Calculated properties

1. Ca impurity at the bcc Mo Σ7 (321)[-111] symmetric tilt GB, one segregated atom for every 0.93 nm² of boundary: DFT-PBEsol (remark: the same calculation in r2SCAN missed its lab check) segregation energy from a substitutional site in bulk Mo (negative if bound) (most stable site) -1.61 eV